DFT results

Q: What does DFT-PBEsol give for tetragonal Co₆Ti₄ScLu (space group I4/mmm)?
A: The volume per atom is 13.6 Å^3/atom.